Simulation summary

- slab model of the orthorhombic Pca21 HfO2 (100) surface (free-standing, 6 cation layers), polar axis [001], bare (1×2) slab, 2 Nd on Hf sites and 1 oxygen vacancy per 51 Å², dopants in the topmost cation layer: one-shot HSE06 on r²SCAN+rVV10 orbitals and geometries (remark: the same calculation in r2SCAN+rVV10 missed its lab check; the doped film is only metastable; includes a lasting rearrangement of the host; the doped film is only metastable with the dopants in the middle; includes a rearrangement of a face with the dopants in the middle) segregation energy from the film's middle (negative if favorable) -0.884 eV per Nd
- free-standing (110)-cut membrane of rutile-structured TiO2 (P42/mnm) comprising 6 cationic layers, 2×1 cell, bare, 2 Nd_Ti + 1 V_O per 38 Å² cell, dopants in the second cation layer: one-shot HSE06 on r²SCAN+rVV10 orbitals and geometries (remark: the same calculation in r2SCAN+rVV10 missed its lab check) segregation energy from the film's middle (negative if favorable) 0.053 eV per Nd
- slab model of the orthorhombic Pca21 Hf0.5Zr0.5O2 (100) surface (free-standing, 6 cation layers), polar axis c, Hf and Zr in alternating planes, 1×2 cell, bare, doped with 2 Nd for Hf and 1 O vacancy per 51 Å² cell, dopants in the outermost cation layer at the face with the lower vacuum level before doping: PBEsol on r²SCAN+rVV10 geometries (remark: the same calculation in r2SCAN+rVV10 missed its lab check; the doped film is only metastable; the doped film is only metastable with the dopants in the middle) segregation energy from the film's middle (negative if favorable) -0.828 eV per Nd